Computed values

We ran hybrid DFT (HSE06) on Sr on Al's site in Ga3AlP4 [P-43m] (an ordered alloy) (remark: not checked against measurements) and found that its lowest stable charge state q is -1 e.
We ran DD-PBE0 on the F dopant at the O site of amorphous Ga-Zn-O with cation ratio Ga:Zn = 1:2 (averaged over sites) (remark: a learned potential made the glass; not checked against measurements) and found that its Fermi level, counted upwards from the conduction band minimum, at which the ion takes two electrons and parts into a neutral O vacancy and a distant ion (charge +1) is -0.26 eV.
When the C_2O≡Si• center near the SiO$_2$/3C-SiC(001) interface (0.7 Å into the 3C-SiC from interface 1) is calculated with DFT (r2SCAN) (remark: one site in one model; shallow levels aren't counted), the stable charge with the Fermi level at the VBM of 3C-SiC is 1 e and the stable charge with the Fermi level at the CBM of 3C-SiC is 0.00 e.
When an In atom (with a share of the trapped electrons; neighbours O at 2.16, 2.24, 2.25 and 2.54 Å; nearest metal In at 2.90 Å; 1.76 Å from the defect) at an O vacancy holding one H (charge -1; as H on metal; the missing O was bonded to 2 In and 1 Zn; nearest metals In at 1.8 Å, In at 1.9 Å, Zn at 2.2 Å, Ga at 2.8 Å and Ga at 3.0 Å) in amorphous InGaZnO4 is calculated with DFT (r2SCAN) (remark: such values missed their lab check, which had only other elements; a learned potential made the glass; the structure isn't a minimum in HSE06; it may ionize in a larger cell; metals trap two of the electrons, and in HSE06 such forms are almost never as stable as charge +1), the ¹¹⁵In NMR quadrupolar coupling parameter C_Q is 200 MHz and the asymmetry η$_Q$ of the quadrupole coupling tensor is 0.47.